{"formula": "SnF4 in its bulk form", "sg": "I4/mmm", "case": "etch reaction SnF4(s) + 2 PEt3(g) → SnF4(PEt3)2(g)", "xc": "rev-vdW-DF2//r²SCAN+rVV10", "remark": "only r2SCAN+rVV10 has a lab check's verdict", "ΔE_rxn per atom removed (overall reaction) [eV]": -1.22}